Q: What does r²SCAN give for Be on In's site next to Mg on In's site in zinc-blende InP (F-43m) (charge 0) (remark: such values missed their lab check, which had only other elements; one k-point can split like atoms by about 0.3 eV)?
A: The In 3d ΔBE (initial state, defective minus perfect crystal, 2-atom average at 5.3 Å from the defect center) is -0.09 eV, the In 3d ΔBE (initial state, defective minus perfect crystal, 2-atom average at 5.4 Å from the defect center) is -0.03 eV, the In 3d binding energy shift relative to defect-free bulk in the initial-state approximation (single atom 6.2 Å from the defect centre) is -0.05 eV and the In 3d binding energy shift relative to defect-free bulk in the initial-state approximation (single atom 6.6 Å from the defect centre) is 0.75 eV.